We ran r2SCAN+rVV10 on the band of the torsion of OH bonded to Si (mixed with the bend of OH bonded to Hf and Zr; one mode per cell) at the reacting site after the step Zr-O-H* + HfCl4 → Zr-O-HfCl3* + HCl (earlier: ZrCl4 binds at O-H and loses Cl as HCl, then H2O replaces the grafted group's Cl with OH, releasing HCl (three times)) on alpha-cristobalite SiO₂ (101) surface carrying 4.9 × 10¹⁴ single silanols/cm² (1.6 nm² surface cell) (remark: the product may have lower forms; less sure, as it couples to atoms that were held) and found that its participation of the named motion in the band is 49 %. When the reaction O-TiCl3* + H2O → O-TiCl2(OH)* + HCl (co-reactant's ligand exchange; following O-H* + TiCl4 → O-TiCl3* + HCl; the grafted Ti is bonded to two O of the surface) on hydroxylated monoclinic-phase HfO₂(1̄11) at 2.3 terminal plus 2.3 bridging OH per nm² (cell area 1.31 nm²) is calculated with rev-vdW-DF2//r2SCAN+rVV10 (remark: r2SCAN+rVV10 missed its lab check on barriers; a higher saddle may lie on the way; the barrier may be largely the molecule's release from another site; the products lie above the transition state; the saddle covers only part of the step), the activation energy from the adsorbed state is 1.28 eV and the energy of the transition state with respect to the infinitely separated reactants is -0.04 eV.